First-principles data

1. TiGeO4 [P-421m]: r2SCAN meta-GGA ρ_calc 5.152 g cm⁻³, mean nearest-neighbor separation 1.903 Å, cell parameter a 4.496 Å, unit-cell edge length c 5.884 Å, Ti-site bond length averaged over the 6 nearest neighbours 1.958 Å